Li4LaGe2 in R-3m was studied in r2SCAN+rVV10, where its volume per atom equals 19 Å3/atom. NaTl2YCl6 in R-3, No. 148 was studied in r2SCAN+rVV10, where its density equals 4.33 g/cm3, its ΔE vs. competing phases equals 22 meV per atom and its energy of cohesion equals 3.82 eV atom⁻¹.